Task: estimate the r²SCAN+rVV10, against HSE06's band edges result for a substitutional P impurity at the S site (PS) in tetragonal B2S2Se (I41md).
Answer: dopant's acceptor transition level relative to the VBM 1.32 eV and deepest defect transition level, from the nearer of the VBM and CBM 1.32 eV